Zn in place of Ga at the interface of Au(001) on GaAs(001), 0.78×10¹⁴ per cm² | DFT (r2SCAN) (remark: an idealized interface; this method failed its lab check on Si and Ge) | segregation energy (from the interior of GaAs): -0.56 eV | shift of the electron barrier (doped less clean): 0.00 eV
Sb_Si substitutional impurity at the TiSi(001)∥Si(111) interface, 1.95×10¹⁴ per cm² | DFT (r2SCAN) (remark: the contact is strongly strained; an idealized interface; this method failed its lab check) | segregation energy (from the interior of Si): -0.96 eV | segregation energy (from the interior of TiSi): -1.05 eV | partition energy (inside TiSi less inside Si): 0.09 eV